According to r²SCAN, InPt6Y (space group P4/mmm, #123) has a density of states at the Fermi energy including spin-orbit interaction of 0.76 per eV per atom.
According to r²SCAN, Ca2Ge3Pd (space group P6/mmm, #191) has a plasma frequency ωp of 3.30 eV, a r.m.s. Fermi speed of 6.55 ×10⁵ m/s, a ρλ of 31.1 ×10⁻¹⁶ Ω m², a smallest intraband plasma frequency of 2.89 eV, a ħω_p (max) of 4.01 eV and a ρ0λ along the best axis of 19.6 ×10⁻¹⁶ Ω m².
According to r2SCAN+U, Ba2CrNpO6 (space group Fm-3m, #225) has an E above hull of 0.0 meV atom⁻¹ and a theoretical density of 7.65 g/cm³.
At the r²SCAN level, Mo5TaV6 (space group Cmmm, #65) shows a CIELAB lightness of 82, a CIE a* of -2, a yellowness (b*) of 3 and a CIE 1976 a,b chroma of 4.
According to r²SCAN, HfPd15Y4 (space group P4/mmm, #123) has a density of states at the Fermi level of 0.27 per eV per atom.
According to r²SCAN, Ga3Sr3Zn (space group C2/m, #12) has a mean atoms-in-molecules (AIM) basin volume for Sr of 22.1 Å3, a mean atoms-in-molecules (AIM) basin volume for Zn of 24.6 Å3 and a mean atoms-in-molecules (AIM) basin volume for Ga of 34.4 Å3.
At the r2SCAN+U level, Cr2F7In2 (space group Cmmm, #65) shows a total magnetic moment per atom of 0.00 Bohr magnetons per atom.
At the r2SCAN+rVV10 shifted to the HSE06 gap level, CrS4Sb (space group C2/m, #12) shows an index of refraction at 589 nm approximately perpendicular to the bc-plane of 2.90, a n (E ∥ b, λ = 589 nm) of 3.58 and a refractive index (589 nm, 8° from c) of 4.41.
According to r²SCAN, TiZn5Zr2 (space group I4/mmm, #139) has a ρλ figure of merit along the worst transport axis of 63.0 ×10⁻¹⁶ Ω m².
According to r2SCAN+rVV10, As2Ba6NS (space group P21/c, #14) has a NN Ba–N separation of 2.72 Å, a NN Ba–S separation of 3.07 Å and a NN Ba–As separation of 3.29 Å.
According to r²SCAN, MgNZr3 (space group Cmcm, #63) has a NN Zr–N separation of 2.23 Å and a NN Mg–Zr separation of 3.02 Å.
According to r²SCAN, Hf3Pt5 (space group P4/mmm, #123) has an interband ε2 at 3 eV of 13 and an interband ε2 at 5 eV of 16.